Calculated properties

Compound	Symmetry	Method	Remark	Mixing enthalpy with respect to Fm-3m CaF2 and Fm-3m CdF2 [meV per atom]
CdCaF4	No. 123	DFT-LDA	doubtful: the cell and its end members may not have kept one structure	-5.682